Calculated properties

* C₁₂H₁₂N₂Se₂ (space group #2), at 3 GPa: r2SCAN+D3(BJ) (remark: doubtful) hole mass (harmonic mean over directions) 1.439 m_e